First-principles data

According to DFT (PBEsol), Al diffusion along the Σ11 [1-10] symmetric tilt boundary with a (332) boundary plane in fcc Cu (remark: the same calculation in r2SCAN missed its lab check) has a segregation energy relative to the most stable site in bulk Cu (negative = favourable) of -0.16 eV.